Simulation summary

PBE run on ZrTa2Si6 (C222), neutral Si vacancy (10-fold site), 36-atom cell finished: mean density of states in a window of roughly ±0.4 eV centred on EF = 0.327 states/eV per atom
HSE06 run on potassium chloride (KCl), (110) surface slab, ~8 Å thick finished: VBM depth below vacuum = 6.4 eV